| Crystal | Space group | Case | Functional | Remark | Result |
|---|---|---|---|---|---|
| the transition state of the gas-phase abstraction Rh(EtCp)(chd) + Br → Rh(cyclo[CH2CHCHCHCHCH])(EtCp) + HBr | - | doublet path; chd: 1,3-cyclohexadiene | ωB97X-D3(BJ) | - | C-H distance (breaking bond) 1.44 Å; C-H Mayer bond order (breaking bond) 0.39; Br-H distance (forming bond) 1.62 Å; Br-H Mayer bond order (forming bond) 0.60 |
| Fe in place of Hf at the 180° domain wall on (010) in polar orthorhombic (Pca21) Hf0.5Zr0.5O2 | - | with the tetragonal pattern reversed and the polar layers in register, which is locally Pbca, cations ordered in planes that alternate along c, charge -1, defect at (0, 0, 0) of the non-polar parent's cell, one defect per 53 Å² of wall | r²SCAN+rVV10 | not checked against measurements; uncorrected for its images' field, which can attract the wall | binding energy to the wall (positive if they attract) 0.004 eV; size of its energy difference between the two domains 0.000 eV |
| RuAl | Pm-3m | adsorbed atomic Cl on the (110) surface, unreconstructed, with the step along [1-11], on the vicinal (5 4 -1) surface with terraces 10.9 Å wide, one Cl per 10.3 Å of step, with Cl in the terrace's middle, bonded to 2 Ru of the terrace and 1 Al of the terrace | RPBE on rescaled PBEsol geometries | not checked against measurements | energy relative to its best terrace site 0.06 eV |
| Ni3Si | Pm-3m | Au migration by the vacancy mechanism, on Ni's site, paired with a vacancy of Ni | DFT (r2SCAN) | - | Bader charge of Au (in the lowest state) -0.78 e; magnetic moment of Au (in the lowest state) 0 μB; relaxation volume (in the lowest state) 4.5 Å³; shortest Au-Si distance (in the lowest state) 2.48 Å; shortest Au-Ni distance (in the lowest state) 2.49 Å |
| MoN | #62 | Br hopping between interstitial positions, parallel to [010], the direction of highest diffusivity, at equilibrium Br replaces one N and pushes it off its site | r²SCAN + harmonic transition-state theory | not checked against measurements; the small cell strains the interstitial, raising its energy; the small cell strains the saddle, raising its energy; the barrier along one axis is at rougher settings; one hop wasn't confirmed by a DFT saddle, so a barrier may be higher; a lower path may have been missed; most of the impurity would be trapped at vacancies, so a measured diffusivity would be lower | log10 of the diffusivity in m²/s (100 °C) -72.1; log10 of the diffusivity in m²/s (400 °C) -43.2; log10 of the diffusivity in m²/s (800 °C) -29.8; activation energy of diffusion (Arrhenius slope at 400 °C) 4.80 eV; log10 of the diffusion prefactor D0 in m²/s (400 °C) -7.3 |
| amorphous In-Zn oxide (In:Zn = 1:1) | - | O atom (bonded to 3 In and 1 Zn; 3.70 Å from the defect) at an O vacancy (charge +2; the missing O was bonded to 1 In and 2 Zn; nearest metals Zn at 2.1 Å, Zn at 2.1 Å, In at 2.5 Å, In at 3.4 Å and Zn at 3.5 Å) | DFT (r2SCAN) | not checked against measurements; a learned potential made the glass; without the cell's charged background, about 0.2 eV higher per unit of positive charge; with the core hole its sign may differ | initial-state O 1s binding-energy shift (relative to its element's mean in the defect-free film) 0.92 eV; initial-state O 1s binding-energy shift (relative to the same atom without the defect) 0.58 eV |
| Ta2N | #164 | free-standing [2-1-10] nanowire (d = 0.47 nm), 4-atom Ta2N2 repeat unit, axial transport at 300 K | PBEsol on rescaled r²SCAN geometries | not checked against measurements; gapped, so only thermal carriers conduct and the value is very unsure | ballistic conductance 1.20 G₀; ballistic conductance per cross-sectional area 0.537 ×10¹⁵ S/m²; ratio to the bulk's ballistic conductance per area 0.777; ratio to the bulk's conductivity (at the same constant relaxation time) 0.312; share of the ballistic conductance in the better-conducting spin channel 50 % |
| a Si vacancy near the interface of SiO2 on the polar faces of 4H-SiC (model 3) | - | 5.8 Å into the 4H-SiC from interface 1, the Si face, (0001), of 4H-SiC against SiO2, at a site bonded to 4 C | hybrid DFT (HSE06) | one site in one model; this method missed its lab check | isotropic C-13 hyperfine coupling of the atom with the most spin (charge state -2) 65.3 MHz |
| one adsorbed Ti atom on an Ir(100) substrate | - | - | RPBE | the same calculation in r2SCAN+rVV10 missed its lab check on metal adatoms | adsorption energy from the free atom (negative if bound) -6.821 eV |
| amorphous Ga2O3 | - | Ga atom (neighbours O at 1.84, 1.84, 1.92, 1.94 and 2.10 Å; nearest metal Ga at 2.91 Å; 4.92 Å from the defect) at an O vacancy holding one H (charge 0; as H on metal; the missing O was bonded to 3 Ga; nearest metals Ga at 1.9 Å, Ga at 2.1 Å, Ga at 2.3 Å, Ga at 3.1 Å and Ga at 3.1 Å) | LAK on r²SCAN geometries | a learned potential made the glass; this form is never the stable one in HSE06 | net s spin on the atom (in its PAW sphere) 0.008 electrons; net p spin on the atom (in its PAW sphere) 0.007 electrons; net d spin on the atom (in its PAW sphere) 0.002 electrons |
| F⁻/NH4⁺ attack on the Si–N bond of Si(OSiH3)2(NH2)–NHSiH3 (SiON cluster model) in water | - | with 3 extra water molecules treated explicitly, 1 mol L⁻¹ preassembled etchant, via an associative pathway | r²SCAN-D4/SMD//B3LYP-D4 | this method missed its lab check | Gibbs energy of the third intermediate relative to the separated reactants (adduct, 25 °C) 21.3 kJ/mol; Gibbs energy of the fourth transition state relative to the separated reactants (H transfer, 25 °C) 20.8 kJ/mol; Gibbs energy of the fourth intermediate relative to the separated reactants (adduct, 25 °C) 16.4 kJ/mol; Gibbs energy of the fifth transition state relative to the separated reactants (H transfer, 25 °C) 11.4 kJ/mol; Gibbs energy of the fifth intermediate relative to the separated reactants (adduct, 25 °C) -11.3 kJ/mol; Gibbs energy of the sixth transition state relative to the separated reactants (Si-N breaks, 25 °C) 1.0 kJ/mol |
| product complex of the gas-phase ligand exchange Ru(CH2CHCH2)2(cod) + Si2H6 → RuH(CH2CHCH2)(cod) + CH2CHCH2SiH2SiH3 | - | singlet; cod: 1,5-cyclooctadiene | PW6B95-D3(BJ)//ωB97X-D3(BJ) | not checked against measurements | enthalpy at 298 K relative to the separated reactants -24.3 kJ/mol |
| SiH2I adsorbed on Si-terminated NbSi2(10-12) precovered with 7.8 CH3O per nm² | - | 1.53 nm² cell | rev-vdW-DF2 | the surface itself rearranges; the layer rearranges into a higher form than its reference, and a lower one may exist; an adsorbed state may be short-lived | net Bader charge on the adsorbate -0.79 e; work function change on adsorption 0.44 eV; highest harmonic wavenumber of the adsorbate 1473 cm-1 |
| In-Ga-Zn oxide (amorphous, 2:3:1 metal atomic ratio) | - | Ga atom (with a share of the trapped electrons; neighbours O at 1.89, 1.91 and 2.01 Å; nearest metal Ga at 2.60 Å; 1.58 Å from the defect) at an O vacancy with one H 2.1 Å away (charge -1; as H on metal; the missing O was bonded to 1 In and 2 Ga; the metals nearest to the vacant site are Ga at 1.6 Å, Ga at 1.6 Å, In at 2.3 Å, Ga at 3.5 Å and Ga at 3.8 Å) | HSE06 ΔSCF on r²SCAN geometries | not checked against measurements; a learned potential made the glass; metals trap two of the electrons, and in HSE06 such forms are almost never as stable as charge +1; without the cell's charged background, about 0.2 eV higher per unit of positive charge | core-level Ga 2p binding-energy shift (relative to its element's mean in the defect-free film) 0.00 eV |
| α-Al2O3 | #167 | Tc on the Al site (Tc_Al), N↑ − N↓ equivalent to 1 μB at q = -1 and 0 μB at q = -2 | hybrid DFT (HSE06) | - | transition level above valence band (-1/-2) 6.84 eV; transition level below conduction band (-1/-2) 1.27 eV |
| TiRu | #221 | Li solute, Δμi ≤ 0 and vacancy E_f ≥ 0 as the only bounds on the rich limits, no limits from other compounds | DFT (r2SCAN) | this method missed its lab check; may not be converged with the cell's size; this route is in doubt | equilibrium activation energy of diffusion by Ti vacancies, from its most stable site (Ru-rich) 5.19 eV; equilibrium activation energy of diffusion by Ti vacancies, from its most stable site (Ti-rich) 8.22 eV |